methylated amorphous SiO2 (a model of SiOCH), with 2.8 Si-CH3 and 1.4 OH per nm², reaction O-[C3H9Si]* + CoCp2 → O-Co(C5H5)* + [C3H9Si]C5H5 (CoCp2 = bis(cyclopentadienyl)cobalt) at a full inhibitor layer of (dimethylamino)trimethylsilane (bound by SiMe3(NMe2) + H* → SiC3H9* + C2H7N; 0.7 per nm²), 1.45 nm² cell, gas at 10 Pa by transition-state theory on optB88-vdW//r2SCAN+rVV10 (remark: not checked against measurements; a higher saddle may lie on the way; from a constrained structure, not a true saddle; its electronic state is in doubt; one patch of a glass that a learned potential made; the slab may have a lower form; with estimated vibrations) → log10 of the net turnover frequency in s⁻¹ at 150 °C, neglecting competing reactions -24.3, log10 of the net turnover frequency in s⁻¹ at 250 °C, neglecting competing reactions -19.7, log10 of the net turnover frequency in s⁻¹ at 350 °C, neglecting competing reactions -16.5